cesium tantalum niobium oxide (Cs2TaNbO6) (Pmm2), -2.4% biaxial strain in the (001) plane / WC / calculated Eg (direct): 2.515 eV